First-principles data

We ran TM on a neutral tantalum vacancy defect (VTa) in TaSnS2Se2 in P-3m1 (24-atom cell) and found that its electronic density of states near the Fermi level (within about 0.4 eV) is 0.280 states/eV per atom.
When a neutral cobalt vacancy defect (VCo) (next to 1 Al, 4 Co and 7 Cu) in Co-Cu-Al compound Co4Cu7Al in Cm (36-atom cell) is calculated with optPBE-vdW, the electronic density of states near the Fermi level (within about 0.4 eV) is 0.795 states/eV per atom, the DOS spin polarization near E_F is -52.57 %, the net spin magnetization integrated over the cell is 13.96 Bohr magnetons and the largest single-site spin moment (m_max) is 1.423 Bohr magnetons.
We ran LDA on a neutral Ga interstitial in La2ZnGa2 in C2/m (30-atom cell) and found that its electronic density of states near the Fermi level (within about 0.4 eV) is 0.678 states/eV per atom.
When a neutral Sn-on-Ge antisite in GeSi2C2Sn in P1 (24-atom cell) is calculated with GGA-PBEsol, the electronic density of states near the Fermi level (within about 0.4 eV) is 0.156 states/eV per atom.
We ran HSE on Hf substituting for Sc in ScCu2Al3 in P6/mmm (25% Hf) (remark: doubtful: the k-mesh, or the interpolation on it, may be too coarse) and found that its electronic density of states near the Fermi level (within about 0.4 eV) is 0.238 states/eV per atom.
We ran GGA-PBEsol on the Ta-Al-Rh compound Ta2AlRh5 in Fmm2 (close pair) and found that its electronic density of states near the Fermi level (within about 0.4 eV) is 0.389 states/eV per atom and its pair binding energy (negative = bound) is 0.644 eV.
When Al substituting for Zn in Au7Zn in Fm-3m (1 in 4) is calculated with r²SCAN, the electronic density of states near the Fermi level (within about 0.4 eV) is 0.296 states/eV per atom.
When silver at the magnesium position (AgMg) in Mg-Pt-Al compound MgPt2Al in I4/mmm (1 in 8) is calculated with r2SCAN+SOC, the electronic density of states near the Fermi level (within about 0.4 eV) is 0.244 states/eV per atom.
We ran r2SCAN+rVV10 on neutral interstitial oxygen (O_i) in Mg-Y-Ag compound Mg2YAg in Cmcm (32-atom cell) and found that its electronic density of states near the Fermi level (within about 0.4 eV) is 0.545 states/eV per atom.
We ran GGA-PBEsol on S substituting for Se (site 1 of 3) in Sc6SbSe5 in C2/m (1 in 20) and found that its electronic density of states near the Fermi level (within about 0.4 eV) is 0.534 states/eV per atom.
We ran GGA-PBEsol on a neutral scandium vacancy defect (VSc) in Sc6Al2CO in Fm-3m (30-atom cell) and found that its electronic density of states near the Fermi level (within about 0.4 eV) is 0.462 states/eV per atom.
We ran MS1 on ruthenium at the silicon position (RuSi) in CrB-type ScSi (1 in 14) and found that its electronic density of states near the Fermi level (within about 0.4 eV) is 0.545 states/eV per atom.